compound & symmetry & theory & result \\
\hline
rhombohedral UWO6 & R-3, No. 148 & r²SCAN+U & density 7.23 g/cm³; energy above competing phases 56 meV/atom \\
rhombohedral Sc5Zr4TiCo5Ni5As10 & R3m, No. 160 & DFT-r2SCAN & formation energy -0.97 eV/atom \\
orthorhombic Cu2Be13Te14 & P2221, No. 17 & r²SCAN+rVV10 & formation energy -0.39 eV/atom \\
cubic CaMn3O4 & Pm-3m, No. 221 & r²SCAN+U & mean linear thermal expansion at 300 K in the full quasi-harmonic approximation by r2SCAN+U 16.4 10⁻⁶/K; share of the positive part of the expansion at 300 K that modes with a negative Grüneisen parameter cancel, by r2SCAN+U 0.00 % \\
delafossite CoPdO2 & R-3m, No. 166 & Meep, on r²SCAN & contrast of the mask's dense lines 97.3 %; mask's difference in best focus between two pitches 6.4 nm \\
trigonal In2SnSe3 & P3m1, No. 156 & r²SCAN+rVV10 & calculated band gap 0.54 eV \\
V2SiO4 & Pnma & r²SCAN+U & formation energy -2.58 eV/atom \\
Lu2Sn2O7 & Fd-3m & DFT-r2SCAN & formation energy -2.79 eV/atom \\